Calculated properties

WC run on AlIn2GaTe3Se (space group Immm) (remark: doubtful: the cell and its end members may not have kept one structure) finished: enthalpy of mixing ΔH_mix from the Immm end members In3GaTe3Se and Al3GaTe3Se = 20.03 meV per atom